DFT results

r2SCAN+rVV10 gives an isolated Ag adatom on Ta(110) under 1.5% biaxial compressive strain a distance to the nearest Ta atom (at its lowest site) of 2.75 Å, a height above the clean surface's outermost atom (at its lowest site) of 2.16 Å, a Bader charge (at its lowest site) of -0.40 e and a magnitude of its Hirshfeld spin moment (at its lowest site) of 0.00 μB.